At the PBE0-D3(BJ)//ωB97X-D3(BJ) level, the gas-phase dissociative ionization e⁻ + TaCl3I → TaCl2I⁺ + Cl + 2 e⁻ (remark: not checked against measurements) shows a thermochemical threshold energy at 0 K of 11.77 eV.